r²SCAN ΔSCF on r²SCAN+rVV10 geometries gives a C atom (in a molecule with no bond to the surface; bonded to H, 2 C and Ru; one of 4 alike) of intact adsorbed tricarbonyl(1,3-cyclohexadiene)ruthenium on amorphous SiO2 with 4.1 OH groups/nm² (at a coverage of 0.69/nm²) (remark: not checked against measurements; one small patch, and a learned potential made the glass; the surface is metastable, as it has a lower form) a core-level C 1s binding-energy shift (relative to C bonded to H, 2 C and Ru in gaseous Ru(chd)(CO)3, 1.43, 1.51 and 2.22 Å from its heavy neighbours) of -0.34 eV, an initial-state part of the C 1s shift (relative to C bonded to H, 2 C and Ru in gaseous Ru(chd)(CO)3, 1.43, 1.51 and 2.22 Å from its heavy neighbours) of 0.30 eV and a final-state (screening) part of the C 1s shift (relative to C bonded to H, 2 C and Ru in gaseous Ru(chd)(CO)3, 1.43, 1.51 and 2.22 Å from its heavy neighbours) of -0.64 eV.